| crystal | symmetry | functional | bulk modulus B0 [GPa] |
|---|---|---|---|
| triclinic Hf2TeSeS8 | P-1, #2 | SevenNet-l3i5+D3(BJ) (machine-learned potential) | 44 |